According to r2SCAN+rVV10, TiBr4 adsorbed on the clean RuAl(110) surface (molecular adsorbate, areal density 1.00 nm⁻²) (remark: partly dissociated, with a bond stretched by over 18%; at best metastable, as a reacted form is lower in r2SCAN+rVV10) has a shortest interfacial Br-Ru bond, adsorbate Br to substrate Ru of 2.61 angstrom, a shortest interfacial Ti-Ru bond, adsorbate Ti to substrate Ru of 2.11 angstrom and a largest change in Br-Ti bond length on adsorption of 0.442 angstrom.